KRbSn₂SO₂ in C2/m, monoclinic by SCAN → orientationally averaged effective hole mass (harmonic average) 0.181 mₑ
KFeCl4 in P21/c by r2SCAN → orientationally averaged effective hole mass (harmonic average) 1.964 mₑ, max. atomic spin moment m_s 3.896 μB
Ba2Sr2HfTiS8 in Amm2 by MS-PBEl (remark: doubtful) → orientationally averaged effective hole mass (harmonic average) 0.917 mₑ
RbSc2F7 in Cmmm by PBEsol (remark: doubtful) → orientationally averaged effective hole mass (harmonic average) 4.482 mₑ